According to MACE-MPA-0 (machine-learned potential), BaSr3Sn4O12 (P-42m) (remark: doubtful: the cell and its end members may not have kept one structure) has an energy of mixing ΔE_mix (reference states: SrSnO3 and BaSnO3, both in space group I4/mcm) of 6.683 meV atom⁻¹.